Computed values

PBEsol run on clean Si(001)-2×1, band of the antisymmetric deformation of CH3 bonded to Ge (2 modes per cell) at the reacting site after the step GeH3CH3(g) → GeH2CH3* + H* (at the two atoms of one dimer (bare Si and bare Si)), 2.4 nm² cell (remark: not checked against measurements; the product may have lower forms; rough, from few k-points) finished: integrated IR absorption intensity per cell, summed over both in-plane polarisations = 35 km/mol
LDA run on lanthanum-doped ZrO2 in the polar Pca2_1 phase, La on 6.25% of cation sites with compensating V_O on 1.56% of O sites, (111) thin film, +1% epitaxial strain, one Zr30La2O63 SQS supercell, lowest unconstrained path found for ferroelectric switching of 32 f.u. (remark: not checked against measurements) finished: ferroelectric switching energy barrier = 33.9 meV per formula unit
r²SCAN+rVV10 run on polar o-phase (Pca21) HfO2 (100) film with 6 layers of metal ions and vacuum on both sides, 1×2 surface cell, polar axis c, bare, 1 La and 1 F replacing Hf and O respectively per 51 Å² cell, dopants one cation layer beneath the surface (remark: not checked against measurements; the k-mesh can miss a band edge) finished: ionisation energy I for the face near the dopant sites = 7.35 eV, ionization energy at the surface far from the dopants = 7.67 eV, EEA at the dopant-side face = 3.20 eV, depth of the conduction band minimum below the vacuum level of the far face = 3.52 eV, calculated electronic band gap (counting any surface states) = 4.2 eV
RPBE on r²SCAN geometries run on orthorhombic TiSi2 (Cmcm, orthorhombic), vacancy-mediated migration of magnesium, on the Si site, paired with a V_Si, axes a < c < b (remark: not checked against measurements; activation energies built on it missed their lab check) finished: migration energy along [100] = 0.63 eV, in-plane (010) migration barrier, upper bound = 0.67 eV, upper bound on the 3D migration barrier = 1.87 eV, peak energy of the highest impurity–vacancy exchange step, measured from the most strongly bound impurity–vacancy pair = 0.04 eV
a mean-field microkinetic model on RPBE//rev-vdW-DF2 (worse than guessing on published processes) run on molybdenum thermal ALD on the Mo(111) surface by alternating MoCl4 and B2H6 pulses, doses: 10 Pa for 2 s then 100 Pa for 10 s, with 5 s purges (remark: this model missed its lab check; saturation is unsure, as dense layers rebuild the surface; no growth of Mo, with solid MoB2 favoured; that may be false, as this functional puts deposition too far uphill) finished: net Mo deposition per ALD cycle at 100 °C = 0.00 atoms/nm²
PBEsol run on wurtzite AlN (P63mc), Pt on Al's site, charge +1, 2 unpaired electrons (remark: its small supercell probably lowers the symmetry) finished: on-site spring constant k_min of platinum in the most compliant direction = 13.6 eV/Å², on-site IFC of Pt (intermediate axis) = 14.3 eV/Å², on-site force constant of Pt along the stiffest direction = 15.4 eV/Å²
rev-vdW-DF2//r²SCAN+rVV10 run on hydrogen-terminated Si(001)-2×1 surface with an in-plane strain of −3.0%, neutral Bi atom on Si's site, A_cell = 2.22 nm² (remark: r2SCAN+rVV10 missed its lab check; a state is metallic, and so sensitive to the k-mesh) finished: second-layer segregation energy relative to the ninth layer, negative if favourable = -0.19 eV, surface segregation energy from the 9th to the 3rd atomic layer (between dimer rows), negative if favored = -0.07 eV, third-layer under-dimer-row segregation energy relative to the ninth layer, negative if favourable = 0.03 eV, energy to move the atom from the ninth to the fourth atomic layer in the trough between dimer rows, negative if favourable = -0.13 eV, fourth-layer under-dimer-row segregation energy relative to the ninth layer, negative if favourable = 0.17 eV, E(layer 6) − E(layer 9), negative if favorable = 0 eV
PBE0-D3(BJ) on r²SCAN+rVV10 geometries run on amorphous C96H54 (a-C:H, [H] = 36 at.%), reaction C=C + HBr → C(Br)-CH of one molecule with one C=C bond, at one 1.37 Å bond picked for a low product, with the attacked C bonded to 1 H and 2 C, and the double bond's other C to 3 C at angles of 108° and 127° to the bond (remark: barely checked against measurements; the glass is a bond-switching model; probably about 0.2 eV too low, to judge by coupled cluster on molecules; the highest of 2 saddles) finished: E(TS) − E(free molecule) − E(empty glass) = 1.32 eV